Computed values

r2SCAN meta-GGA gives Cd₅OSe₄ (I4̄m2) a theoretical lowest direct band-gap energy E_dir of 0.763 eV.